According to PET-OMat-S (machine-learned potential), Mg2BeZnS4 (R3m) has an elastic stiffness c44 of 19.01 GPa, a VRH Poisson's ratio of 0.327, a longitudinal wave velocity of the polycrystalline aggregate of 6.116 km/s, a vt (polycrystal) of 3.099 km/s and an elastic Debye temperature θD of 380.1 K.
At the PBEsol level, Pb3MgSe4 (P4/mmm) shows an elastic stiffness c44 of 17.03 GPa, a VRH Poisson's ratio of 0.270, a longitudinal wave velocity of the polycrystalline aggregate of 3.535 km/s, a vt (polycrystal) of 1.984 km/s and an elastic Debye temperature θD of 219.8 K.
According to r2SCAN, Sc2YAl3N6 (P3m1) has a frequency of the lowest Γ-point optical mode (negative values denote imaginary frequencies) of 95.85 cm-1, an average κL at 300 K of 8.182 W/(m·K), an in-plane (⊥ c) lattice thermal conductivity at 300 K of 8.377 W/(m·K) and an isotropic average of the lattice thermal conductivity tensor at 300 K in the absence of isotopic disorder of 8.184 W/(m·K).
At the PBEsol level, LaRh2PtB (P4/mmm) shows a density of states within about 0.2 eV of the Fermi energy of 0.190 states/eV per atom, a G_Hill of 57.94 GPa, a Young's modulus (Voigt–Reuss–Hill average) of 157.5 GPa, an elastic stiffness c11 of 286.6 GPa, an elastic stiffness c12 of 146.8 GPa and an elastic stiffness c13 of 119.5 GPa.
At the r2SCAN level, In2Al5As6Sb (R3m) shows a unit-cell edge length a of 4.138 Å, a cell length c of 71.46 Å, a calculated density of 4.399 g cm⁻³, a mean NN distance of 2.504 Å, a d_min(Sb–first shell) of 2.641 Å and a longest center-to-vertex distance in the Sb coordination polyhedron of 2.704 Å.
According to PBEsol, HfZrZn2 (P4mm) has a compression modulus of 107 GPa.
According to BEEF-vdW, Hf4GaSi (I422) has a density of states within about 0.4 eV of the Fermi energy of 0.818 states/eV per atom.
At the PBEsol level, CaMgSF2 (P4mm) shows a G_Hill of 30.81 GPa, a Young's modulus (Voigt–Reuss–Hill average) of 81.10 GPa, an elastic stiffness c11 of 144.0 GPa, an elastic stiffness c12 of 40.52 GPa and an elastic stiffness c13 of 54.61 GPa.
According to HISS, Mg5CdTe2SSe3 (Pmm2) has a theoretical electronic band gap of 0.92 eV.
According to BLYP, SiS2 (Pna21) has a theoretical electronic band gap of 3.17 eV.
At the PBEsol level, RaTe3 (P-421m) shows a compression modulus of 32 GPa.
According to r2SCAN+D3(BJ)-ATM, Ga2Al2PSb3 (Pmm2) has a volume per atom of 26.4 Å³/atom.
At the HSE06 level, KBiHf2O6 (P4mm) (remark: without LO-TO splitting) shows an ω_max(Γ) of 794 cm-1.
At the r2SCAN-L level, Li4OCl2 (I4/mmm) shows a me* of 0.58 m_0.
According to LDA, Sr2CdO3 (Immm) (remark: doubtful) has a mh* (harmonic average over directions) of 1.118 m_0.
According to PET-MAD-S 1.6+D3(BJ) (machine-learned potential), KCuH2 (C2/m) (under uniaxial strain of +1% in the [001] direction) has a volume per atom of 15.2 Å³/atom.
According to rVV10, InSbS4 (P2/m) has a frequency of the lowest Γ-point optical mode (negative values denote imaginary frequencies) of 64.17 cm-1.
At the HSE06 level, Cd2Mg2SeTe3 (P3m1) (+3% [1-100]/[11-20] shear strain) shows a theoretical electronic band gap of 1.95 eV.
According to r2SCAN, CsRbCd2Bi2 (P4mm) has a volume per atom of 38.1 Å³/atom.
According to r2SCAN, TiZrSb (I4mm) has a phonon contribution to the basal-plane electrical resistivity at 300 K of 74.27 micro-ohm cm, a c-axis resistivity due to electron-phonon scattering at 300 K of 36.85 micro-ohm cm, an electron-phonon coupling parameter of 0.475 and a 300 K electron mean free path of 3.014 nm.
According to r2SCAN, CdHg2ZnTe4 (Amm2) has a mh* (harmonic average over directions) of 0.080 m_0, a largest normal-mode wavenumber at the simulation cell's Brillouin-zone center of 160.8 cm-1 and a mixing energy relative to Cd3ZnTe4 and Hg3ZnTe4 in the Amm2 structure of 1.608 meV per atom.
At the PBEsol level, In2Al3As4Sb (R3m) shows a me* of 0.04 m_0.
At the SevenNet-l3i5 (machine-learned potential) level, Mg2ZrZn6 (P6/mmm) shows a G_Hill of 19.07 GPa, a Young's modulus (Voigt–Reuss–Hill average) of 52.28 GPa, an elastic stiffness c11 of 106.7 GPa, an elastic stiffness c12 of 62.80 GPa, an elastic stiffness c13 of 48.42 GPa and an elastic stiffness c33 of 82.74 GPa.
According to r2SCAN+SOC, ScHfIr2 (C2/m) has a density of states within about 0.4 eV of the Fermi energy of 0.467 states/eV per atom.